DFT results

With r2SCAN+SOC, we obtain for MoRuAl (110) (I4mm) (10.4 Å thin film) a surface energy γ of 2.6 J/m2.
With optB88-vdW, we obtain for Zr4Al (001) (I4/m) (6.4 Å thin film) (remark: doubtful: it includes the strain energy of another functional's geometry) a surface energy γ of 1.7 J/m2.
With HSE, we obtain for the (11-20) surface of Mg2SeTe (R3m) (15.3 Å film) a surface energy γ of 0.4 J/m2.
Calculations on Sc2Te3 (010) (Immm) (17.3 Å thin film) with HSE yield a surface energy γ of 0.3 J/m2.
With HSE, we obtain for Y3Cu2 (100) (Cmmm) (6.6 Å thin film) (remark: doubtful: it includes the strain energy of another functional's geometry) a surface energy γ of 1.1 J/m2.
Calculations on Ti4MoIr5 (110) (P4/mmm) (8.1 Å thin film) with MS0 (remark: doubtful: it includes the strain energy of another functional's geometry) yield a surface energy γ of 2.7 J/m2.
Calculations on PtNiAgAl3 (11-20) (P3m1) (7.2 Å thin film) with r²SCAN yield a surface energy γ of 1.3 J/m2.
With HSE, we obtain for YPt5Al2 (100) (I4/mmm) (4.1 Å thin film) (remark: doubtful: it includes the strain energy of another functional's geometry) a surface energy γ of 1.7 J/m2.